Computed values

* monoclinic SrIrZn₃ (C2/m, monoclinic): r2SCAN meta-GGA L* 77, a* (CIELAB colour) 0.00, b* value 4, C* (CIELAB color) 4
* Y4CP (C2/c): r2SCAN+rVV10 average volume per atom 25.1 Å³ per atom
* tetragonal LaMg₈ (I4/mmm, tetragonal): r2SCAN meta-GGA 400–700 nm absorption cross section per volume of a sphere in water in the small-particle limit 13 μm²/μm³, 700–1350 nm absorption cross section per volume of a sphere in water in the small-particle limit 2.8 μm²/μm³
* orthorhombic Rb₂PdI₂Br₂ (Pmm2, orthorhombic): r2SCAN+rVV10 average Bader volume per Rb atom 28.4 Å³, average Bader volume per Pd atom 25.4 Å³, average Bader volume per I atom 48.5 Å³, average Bader volume per Br atom 39.1 Å³
* rhombohedral La₂H₄Po (R3̄m, rhombohedral): r2SCAN meta-GGA average Bader volume per La atom 21.3 Å³, average Bader volume per H atom 9.8 Å³, average Bader volume per Po atom 39.2 Å³
* Sr2FeAuO6 (C2/m): r2SCAN+U elastic constant C11 274 GPa, elastic constant C12 93.1 GPa, elastic constant C13 115 GPa, elastic constant C22 261 GPa, elastic constant C23 114 GPa, elastic constant C33 265 GPa
* monoclinic TlCaO₂Br (P2₁/m, monoclinic): r2SCAN meta-GGA O 2p orbital occupancy per atom 5.1, oxygen 2p band centre (filled states only, valence band top at zero) -1.59 eV
* La2ScS3 (P-3m1): r2SCAN meta-GGA average Bader volume per La atom 22.4 Å³, average Bader volume per Sc atom 11.4 Å³, average Bader volume per S atom 26.7 Å³
* triclinic NaLiTi₂O₄ (P1, triclinic): r2SCAN+U computed bandgap energy 0.96 eV
* monoclinic Sr₃Ag₄Sn₇ (C2/m, monoclinic), 119Sn Mössbauer parameters: r2SCAN meta-GGA mean isomer shift δ with respect to CaSnO₃ or SnO₂ 2.27 mm/s
* cubic Hf₆AuIn (Pm3̄, cubic): r2SCAN meta-GGA electronic density of states at the Fermi level N(E_F) 0.90 per eV per atom
* rhombohedral LaIrZn₂ (R3m, rhombohedral): r2SCAN meta-GGA average Bader volume per La atom 23.5 Å³, average Bader volume per Ir atom 26.1 Å³, average Bader volume per Zn atom 16.8 Å³
* tetragonal La₂Au₃Al₄Sn (P4̄m2, tetragonal), 119Sn Mössbauer parameters: r2SCAN meta-GGA isomer shift at Sn nuclei (CaSnO₃ or SnO₂ standard) 1.89 mm/s, ΔE_Q(Sn) 1.48 mm/s, EFG V_zz (Sn) -17.9 ×10²¹ V/m², Sn-site field-gradient asymmetry parameter 0.00
* monoclinic Ca₂FeRhO₆ (P2₁/c, monoclinic): HSE06 hybrid DFT computed bandgap energy 1.15 eV
* monoclinic CsCu₂Sc₃Te₆ (C2/m, monoclinic): r2SCAN+rVV10 computed bandgap energy 0.19 eV
* tetragonal Ti₄VFe₃ (P4/mmm, tetragonal): r2SCAN meta-GGA maximum spin moment within an atomic sphere 1.85 μB
* cubic V₆CrCo (Pm3̄, cubic): r2SCAN meta-GGA (remark: metallic, and in good metals electrons carry most of the heat) Pugh's ratio B/G 2.22, longitudinal sound velocity 6.78 km s⁻¹, shear wave velocity 3.60 km s⁻¹, average sound speed v_avg 4.02 km s⁻¹, θ_Debye 514 K, κ_ph,min 1.4 W m⁻¹ K⁻¹
* monoclinic Rb₂Ge₂Se₅ (C2/c, monoclinic): r2SCAN+rVV10 shifted to the HSE06 gap computed absorption edge offset above E_g 0.19 eV, energy at which direct absorption first reaches 10 per micrometre 3.05 eV, coefficient of direct absorption for 589 nm light 0.00 per μm, maximum theoretical PV efficiency for a 0.5-micrometer-thick absorber (direct absorption only) 7.3 %
* monoclinic Cs₃Ce₂BiSe₆ (C2/m, monoclinic): HSE06 hybrid DFT computed bandgap energy 3.13 eV
* rhombohedral La₂Pd₆AlB (R3̄m, rhombohedral): r2SCAN meta-GGA interband ε_2 averaged over 800–2500 nm 36
* monoclinic TlGeAsO₄ (P2₁/m, monoclinic): r2SCAN+rVV10 density-of-states mass of conduction electrons 1.1 m₀, effective density of states for electrons at T = 300 K 2.7e+19 cm^-3, energy difference between the first and second conduction bands 0.00 eV, effective mass of holes 2.3 m₀, hole density-of-states effective mass 4.6 m₀, effective density of states in the valence band at 300 K 2.5e+20 cm^-3
* monoclinic Y₂AlSn (P2₁/m, monoclinic): r2SCAN meta-GGA imaginary part of the interband dielectric function at 3 eV 12, imaginary part of the interband dielectric function at 5 eV 11
* Na4Pa3TaN8 (R-3m): r2SCAN meta-GGA Pa 6d orbital occupancy per atom 1.9, protactinium 6d band centre (filled states only, valence band top at zero) -3.06 eV, Pa 5f orbital occupancy per atom 1.6, protactinium 5f band centre (filled states only, valence band top at zero) -1.69 eV, Ta 5d orbital occupancy per atom 2.7, tantalum 5d band centre (filled states only, valence band top at zero) -3.11 eV
* In5Sn2Bi4 (P2/m): r2SCAN+rVV10 hyperbolic spectral bandwidth Δ(ħω) 0.00 eV, interband ε_2 averaged over 800–2500 nm 73